DFT results

1. SrCl<sub>2</sub>·H<sub>2</sub>O [Pnma, no. 62]: r²SCAN electrons per atom (filled shells, O 2p) 5.0, band centre from the valence band top (filled shells, O 2p) -4.36 eV, electrons per atom (filled shells, H 1s) 0.3, band centre from the valence band top (filled shells, H 1s) -7.01 eV, electrons per atom (filled shells, Cl 3p) 5.8, band centre from the valence band top (filled shells, Cl 3p) -1.00 eV
2. ZrCuInGa [Pmmm, no. 47]: r²SCAN field gradient Vzz (Zr) -3.39 ×10²¹ V/m², field gradient's asymmetry (Zr) 0.10, quadrupole coupling size (Zr) 14.4 MHz, highest NQR line (Zr) 4.32 MHz, field gradient Vzz (Cu) 2.58 ×10²¹ V/m², field gradient's asymmetry (Cu) 0.07
3. MgHf<sub>4</sub>Ir<sub>5</sub> [P4/mmm, no. 123]: r²SCAN states at the Fermi level 0.50 per eV per atom
4. YIr<sub>12</sub>B<sub>6</sub> [R-3m, no. 166]: r²SCAN nearest neighbours (Ir–B) 2.21 Å, nearest neighbours (Y–Ir) 3.27 Å
5. In7IrVO8 [F-43m]: r²SCAN mean Bader charge (In) 1.35 e, mean Bader charge (Ir) -1.39 e, mean Bader charge (V) 2.09 e, mean Bader charge (O) -1.27 e
6. MgNi<sub>2</sub>Ga<sub>2</sub> [P4/mbm, no. 127]: r²SCAN quadrupole coupling size (Ni) 11.0 MHz, highest NQR line (Ni) 5.83 MHz, field gradient Vzz (Ga) -3.13 ×10²¹ V/m², field gradient's asymmetry (Ga) 0.23, quadrupole coupling size (Ga) 13.0 MHz, highest NQR line (Ga) 6.54 MHz
7. ZrAu<sub>4</sub>Ga<sub>2</sub> [R-3m, no. 166]: r²SCAN quadrupole coupling size (Ga) 11.0 MHz, highest NQR line (Ga) 5.51 MHz
8. Ca2Sc3Sn4 [P21/c]: r²SCAN states at the Fermi level 0.27 per eV per atom
9. Cu<sub>4</sub>FeSe<sub>4</sub> [I-42m, no. 121]: r²SCAN log moment slope with log volume 0.10, hydrostatic bulk modulus 70.5 GPa
10. BiMg<sub>2</sub>GaO<sub>6</sub> [R3, no. 146]: HSE06 theoretical band gap 2.71 eV
11. Ti<sub>2</sub>GaC [R3m, no. 160]: r²SCAN unscreened plasma energy of free electrons 3.76 eV, least unscreened plasma energy over polarisations 1.44 eV, lowest plasmon 16.24 eV, sunlight absorbed by an opaque piece 48 %, daylight through a 10 nm film 27 %, width of hyperbolic range 0.03 eV
12. Hg3Tl [Pm-3m]: r²SCAN absorption of a small sphere in water (400 to 700 nm) 16 μm²/μm³, absorption of a small sphere in water (700 to 1350 nm) 8.4 μm²/μm³
13. Dy5Mo2O12 [C2]: r2SCAN+U bulk modulus 168 GPa
14. Rb<sub>2</sub>Ag<sub>2</sub>SeS [Amm2, no. 38]: r2SCAN+rVV10 shifted to the HSE06 gap refractive index at 589 nm (along a) 2.46, refractive index at 589 nm (along b) 1.89, refractive index at 589 nm (along c) 2.26
15. ScZrTiIn [P4/nmm, no. 129]: r²SCAN nearest neighbours (Zr–Ti) 3.04 Å, nearest neighbours (Sc–Sc) 3.05 Å, nearest neighbours (Zr–In) 3.05 Å
16. InNbS<sub>2</sub> [P6<sub>3</sub>/mmc, no. 194]: r²SCAN mean interband ε2 from 800 to 2500 nm 19